HSE06 on r2SCAN geometries predicts that an O atom (bonded to 1 In, 1 Ga and 1 Zn; 2.81 Å from the defect) at interstitial H (charge +1; as a hydroxyl; nearest metals Zn at 2.5 Å, Zn at 2.6 Å, In at 2.8 Å, Zn at 2.8 Å and Zn at 2.9 Å) in non-crystalline In–Ga–Zn oxide with [In]:[Ga]:[Zn] = 1:1:2 (remark: such values missed their lab check; a learned potential made the glass) has a nuclear quadrupole coupling constant C_Q of ¹⁷O of 6.38 MHz. DFT (r2SCAN) predicts that an O atom (bonded to 1 In, 1 Ga and 1 Zn; to 1 In, 2 Ga and 1 Zn without the defect; 3.60 Å from the defect) at interstitial H (charge -1; as a hydroxyl; nearest metals Ga at 2.5 Å, In at 2.7 Å, In at 2.9 Å, In at 2.9 Å and Zn at 3.0 Å) in amorphous InGaZnO4 (remark: such values missed their lab check; a learned potential made the glass; it may ionize in a larger cell; metals trap two of the electrons, and in HSE06 such forms are almost never as stable as charge +1; includes a lasting rearrangement of the glass) has a nuclear quadrupole coupling constant C_Q of ¹⁷O of 4.14 MHz and an asymmetry parameter η of the electric field gradient tensor of 0.67.